First-principles data

At the HSE06 level, Ta2VNbO10 [Amm2, no. 38] (remark: doubtful: it includes the strain energy of another functional's geometry) shows an enthalpy of mixing ΔH_mix from the Amm2 end members Ta3NbO10 and V3NbO10 of 21.96 meV atom⁻¹.